First-principles data

HISS run on hexagonal gallium(III) nitride, substitutional palladium impurity at the gallium site (Pd_Ga), net spin 2 μB at charge -1 and 1 μB at charge -2 finished: ΔQ in the one-dimensional configuration coordinate diagram (-1/-2) = 1.33 amu^½ Å, peak atomic displacement for the -1/-2 charge-state pair = 0.14 Å
DD-r2SCAN run on monoclinic HfO2 (P21/c), Ca on Hf's site, net spin 0 μB at charge 0 and 1 μB at charge -1, in a metastable form at charge -1 (remark: one charge is never the lowest (negative U)) finished: ΔQ in the one-dimensional configuration coordinate diagram (0/-1) = 7.18 amu^½ Å, peak atomic displacement for the 0/-1 charge-state pair = 1.22 Å